Computed values

Task: estimate the r2SCAN result for La2NiCu3Si4 (P-4m2).
Answer: optical absorption per unit volume of a small spherical particle in water between 400 and 700 nm 16 μm²/μm³ and optical absorption per unit volume of a small spherical particle in water between 700 and 1350 nm 7.8 μm²/μm³

Q: What does r2SCAN give for TaWMo2 (P4/mmm)?
A: The optical absorption per unit volume of a small spherical particle in water between 400 and 700 nm is 11 μm²/μm³ and the optical absorption per unit volume of a small spherical particle in water between 700 and 1350 nm is 4.1 μm²/μm³.